We ran M06-SX on ZrNbSi₂Bi₂ (P4mm, No. 99) and found that its calculated band gap is 0.00 eV. Experimentally, NbCl5 (C2/m) has a band gap of 2.7 eV. We ran r2SCAN+D3(BJ) on NbCl₅ (niobium(V) chloride) (P6₃/mmc, No. 194) and found that its calculated band gap is 2.94 eV. Experiment gives unstrained BiO2 (monoclinic, C2/c) an optical gap of 2.0 eV (powder, UV-Vis diffuse reflectance). We ran DFT-HSE06 on BiO₂ (bismuth tetroxide) (C2/c, No. 15) (+3% biaxial strain in the (001) plane, other dimensions held) and found that its calculated band gap is 2.03 eV. When Pt₅SSe₄Te₅ (P3m1, No. 156) (-0.5% biaxial strain in the (0001) plane) is calculated with HSE06+D3(BJ), the calculated band gap is 0.00 eV. We ran DFT-r2SCAN on TaNb₃Mo₃Al (R3, No. 146) (+0.75% biaxial strain in the (11-20) plane) and found that its calculated band gap is 0.00 eV. We ran HSE03 on BaPbTi₂O₆ (Amm2, No. 38) (+0.8% uniaxial strain along [010]) and found that its calculated band gap is 3.39 eV. When TiRu₃ (Imm2, No. 44) (on the lattice of CrRu3) is calculated with DFT-r2SCAN, the calculated band gap is 0.00 eV. When In6AlP2Sb5 (R3m) is calculated with DFT-HSE06, the calculated band gap is 0.00 eV.